Formula  Symmetry  Functional  Remark  Energy of mixing from AlTe and AlSe in the Fm-3m structure [meV/atom]
Al3Te2Se  C2/m  PBEsol  doubtful: the cell and its end members may not have kept one structure  14.13